First-principles data

We ran r²SCAN+rVV10 on polar orthorhombic (Pca21) ZrO2 with Sn on 6.25% of the cation sites ((001) film at -2% biaxial strain, one quasi-random Zr30Sn2O64 cell, uniform polarization reversal with the polar and spacer layers swapping roles) (remark: not checked against measurements) and found that its energy barrier for polarization reversal is 46.3 meV per formula unit, its energy difference between the reversed and initial states at fixed dopant positions is 0.0 meV per formula unit and its half of the polarisation reversal 2P_s along the c-axis is 59.4 μC cm⁻².
We ran r²SCAN+rVV10 on polar o-ZrO2 co-doped on the cation sublattice with Sc (12.5%) and W (6.25%) (zero stress, single Zr26Sc4W2O64 SQS, lowest-energy unconstrained switching path found, 32 f.u. reversed) (remark: not checked against measurements) and found that its energy barrier for polarization reversal is 16.5 meV per formula unit.